First-principles data

bixbyite-phase In$_{2}$O$_{3}$(111) after hydroxylation, with 3.4 OH/nm² in bridging positions, surface In atom (bonded to 5 O, and to N of the adsorbate; 1.1 Å below the adsorbate-free surface's top heavy atom; one of 2 alike) beside the adsorbed product of the step O-H* + Sn(NMe2)4 → O-Sn(NMe2)3* + HNMe2, θ = 0.56 nm⁻² by r2SCAN+rVV10 (remark: the product may have lower forms) -> shortest bond length In-O 2.13 Å, longest bond length In-O 2.40 Å, bond length In-N (to the adsorbate) 2.40 Å